TaNiB (No. 62), (001) face, non-spin-polarized; r2SCAN; work function: 4.53 eV